DFT results

Ag2CoS4Sn [#82], -0.5% biaxial strain in the (001) plane by r2SCAN+rVV10 -> magnetic moment per atom 0.00 μ_B/atom